When a sheet of BSb (two layers, parallel, Sb over Sb) is calculated with rev-vdW-DF2, the interlayer binding energy of the bilayer is 0.164 J/m2.
We ran LDA on a 2D form of GaSe (two layers, parallel, Se over Se) and found that its interlayer binding energy of the bilayer is 0.066 J/m2.
When a sheet of Bi2S3 (two layers, parallel, S over S) is calculated with PET-MAD-S 1.6+D3(BJ) (machine-learned potential), the interlayer binding energy of the bilayer is 0.156 J/m2.
We ran PBE+D3(BJ) on a 2D form of MoSeTe (two layers, parallel, Te over Mo) and found that its interlayer binding energy of the bilayer is 0.548 J/m2.
We ran PBE+D3(BJ) on a sheet of Zn2PBr (two layers, turned 180°, Br over P) and found that its interlayer binding energy of the bilayer is 0.204 J/m2.
We ran MACE-MPA-0+D3(BJ) (machine-learned potential) on a 2D form of InSbSeTe2 (two layers, parallel, Te over In) and found that its interlayer binding energy of the bilayer is 0.413 J/m2.
We ran PET-OMat-S+D3(BJ) (machine-learned potential) on a sheet of InGaSTe (two layers, turned 180°, S over a hollow) and found that its interlayer binding energy of the bilayer is 0.303 J/m2.
When a sheet of InTe (two layers, turned 180°, Te over a hollow) is calculated with LDA (VWN) (remark: doubtful: it includes the strain energy of another functional's geometry), the interlayer binding energy of the bilayer is 0.187 J/m2.